We ran DFT-r2SCAN on BaWO3 [Pm-3m] and found that its density of states within about 0.4 eV of the Fermi level is 0.350 states/eV per atom.